crystal  space group  method  X-ray linear dichroism (XLD) at the sulfur K edge [Mb]  Bethe-Salpeter exciton binding energy Eb of the first S 1s absorption peak [eV]
SiSF8  R3m  BSE on r2SCAN  2.10  7.9